Calculated properties

| Formula | Space group | System | Functional | Remark | Result | measured |
|---|---|---|---|---|---|---|
| Ni2GeSi | P21/m | (011) surface, no spin | r²SCAN | - | surface energy γ 1.47 J m⁻² | - |
| Tl₂SiSe₃ | P-1 | - | r²SCAN | - | volume per atom 30.0 A^3/atom | - |
| ordered Ba₀.₅Sr₀.₅O | I4₁/amd | - | r²SCAN | - | net magnetic moment μ 0.00 Bohr magnetons per atom | - |
| cubic zirconium(IV) nitride | - | Al in an interstitial position (Alᵢ) | r²SCAN | may include the filling of a band | interstitial aluminum binding energy -5.54 eV; voltage on addition of one Al atom -1.85 V | - |
| RhNiTi₂Sb₂ | R3m | - | r²SCAN+rVV10 | the magnetic order is undecided | net magnetic moment μ 0.00 Bohr magnetons per atom | - |
| ordered CdTe₀.₇₅Se₀.₂₅ | P-43m | - | a search for surface states (r²SCAN+rVV10) | - | calculated band gap narrowing due to unoccupied surface states 0.00 eV; calculated in-gap extent of occupied surface states above the bulk VBM 0.01 eV; calculated total extent of surface states into the band gap 0.01 eV | - |
| ordered Cs₀.₇₅K₀.₂₅ (10-12) surface | P6₃/mmc | - | r²SCAN+rVV10 | perhaps lowered by a distortion | surface energy γ 0.12 J m⁻² | - |
| ZnHgSeS | R3m | - | r²SCAN+rVV10 | - | net magnetic moment μ 0.00 Bohr magnetons per atom | - |
| MgBa₂Te₃ | Pnma | - | r²SCAN+rVV10 | - | ΔE_f -1.76 eV atom⁻¹ | - |
| Al₂Na₇Sb₅ | P2₁/m | - | DD-r²SCANH with spin-orbit coupling | - | calculated band-gap energy 0.93 eV | - |
| Nb₂Y₅O₁₂ | C2/m | - | r²SCAN+rVV10 | - | elongation ratio of the Wulff shape 1.27; equilibrium crystal shape (ECS) flatness 1.07; fractional area of the dominant set of symmetry-equivalent faces on the Wulff polyhedron 46 %; Wulff-shape surface energy Σγ_hkl A_hkl/ΣA_hkl 1.27 J m⁻²; nanoparticle formation energy (size 5 nm) -3.498 eV atom⁻¹; Wadell sphericity of the Wulff polyhedron 0.901 | - |
| Sn₂HgMgAs₄ | I-4 | Hg antisite on the As site (Hg(As)) | a hydrogen-like model (on r²SCAN+rVV10's band mass) | a hydrogen-like estimate | donor level below the CBM (DD-RSH-CAM) 0.00 eV | - |
| Bi₂Ca₃Te₆ | R-3m | - | r²SCAN+rVV10 | - | ΔE_f -1.16 eV atom⁻¹ | - |
| Sr3LaCo2O8 | Amm2 | element: Co | PBEsol+U+V (U and V by linear response) | - | maximum atomic moment m_max within PBEsol+U+V 2.82 μ_B | - |
| K₂GeSe₃ | P-1 | - | HSE06 | - | calculated smallest direct band-gap energy E_g,dir 2.76 eV; calculated band gap with SOC 2.60 eV | - |
| In₅AuSe₈ | P-42m | - | HSE06 | - | calculated band-gap energy 0.91 eV | - |
| NiFe₈ (3 1 1) surface | C2/m | - | r²SCAN | - | surface energy γ 2.51 J m⁻² | - |
| α-manganese molybdate | C2/m | - | r²SCAN | - | ΔE_f -2.14 eV atom⁻¹ | formation enthalpy -1192 kJ/mol (298 K) |
| MoCrBa₂O₆ | I4/mmm | - | r²SCAN+U | - | volumetric mass density 6.68 g/cc; energy above the lowest-energy combination of other phases 14 meV per atom | - |
| ordered Hg₀.₅Cd₀.₅Te (2 1 0) surface | P-4m2 | - | r²SCAN | - | surface energy γ 0.24 J m⁻² | - |
| colquiriite-type GaCaLiF₆ | - | - | r²SCAN+rVV10 | - | volume per atom 11.9 A^3/atom | - |
| Li2NiSnO4 | P2/m | - | r²SCAN+U | - | net magnetic moment μ 0.00 Bohr magnetons per atom | - |
| Ga₃Ni₂Sr₃ | Cmcm | - | r²SCAN | - | bulk elastic modulus 45 GPa | - |
| potassium yttrium pyrophosphate | Cmcm | - | DD-RSH-CAM with spin-orbit coupling | - | calculated E_g^dir − E_g (DD-RSH-CAM) 0.00 eV | - |